Calculated properties

compound	space group	theory	result
KLiMoO4·H2O	Pbca	r2SCAN meta-GGA	formation energy -1.94 eV per atom
ZnSe	P4_2/mnm	r2SCAN meta-GGA	nearest neighbours (Zn–Se) 2.43 Å
SnSb4O12	I4/mmm	r2SCAN meta-GGA	electron density of states mass 0.32 m_e; effective density of conduction states at 300 K 4.6e+18 per cm³; distance to the next conduction band 2.41 eV; hole mass 4.8 m_e; hole density of states mass 9.9 m_e; effective density of valence states at 300 K 7.9e+20 per cm³
Ge5Te6	R-3m	r2SCAN+rVV10	permittivity at 633 nm (ε1) 16; permittivity at 633 nm (ε2) 44
Ni6IrCu2	C2/m	r2SCAN meta-GGA	plasma frequency 4.45 eV; rms Fermi velocity 2.81 ×10⁵ m/s; resistivity times mean free path 8.85 ×10⁻¹⁶ Ω m²; lowest plasma frequency 3.63 eV; highest plasma frequency 5.51 eV; resistivity times mean free path along best axis 5.96 ×10⁻¹⁶ Ω m²
NbKCsSe2S	C2/m	r2SCAN+rVV10	field gradient Vzz (S) -2.42 ×10²¹ V/m²; field gradient's asymmetry (S) 0.14; quadrupole coupling size (S) 4.05 MHz; highest NQR line (S) 2.03 MHz
CdYFrS3	Cmcm	r2SCAN+rVV10	volume 28.9 Å³ per atom
Al9Co2Sr	I4_1/amd	r2SCAN meta-GGA	formation energy -0.31 eV per atom
FeLa3	Cmcm	r2SCAN meta-GGA	states at the Fermi level per eV per atom of its element (La 5d) 0.81; states at the Fermi level per eV per atom of its element (La 4f) 0.085; states at the Fermi level per eV per atom of its element (Fe 3d) 0.53
BiFe2O	I4_1/amd	r2SCAN meta-GGA	states at Fermi level with spin-orbit coupling 0.46 per eV per atom
K4Sm3NpS8	R-3m	r2SCAN+rVV10 shifted to the HSE06 gap	refractive index at long wavelengths 2.21; electronic permittivity 4.88; refractive index at 589 nm 2.43; birefringence at long wavelengths 0.204; birefringence at 589 nm 0.408; onset of direct absorption at 1 per μm 1.87 eV
AuTlI2Cl2	C2/c	r2SCAN+rVV10	field gradient Vzz (Cl) 26.3 ×10²¹ V/m²; field gradient's asymmetry (Cl) 0.16; quadrupole coupling size (Cl) 52.0 MHz; highest NQR line (Cl) 26.1 MHz
Al2Au7Cu	I4/mmm	r2SCAN meta-GGA	formation energy -0.18 eV per atom
RuMg2Ag3O6	C2/m	r2SCAN meta-GGA	calculated band gap 0.83 eV
PtScB4	Pbam	r2SCAN meta-GGA	absorption of a small sphere in water (400 to 700 nm) 13 μm²/μm³; absorption of a small sphere in water (700 to 1350 nm) 7.3 μm²/μm³
PtPd3Zr4	Pm	r2SCAN meta-GGA	wavelength (dip in reflectance) 410 nm; reflectance (dip in reflectance) 38 %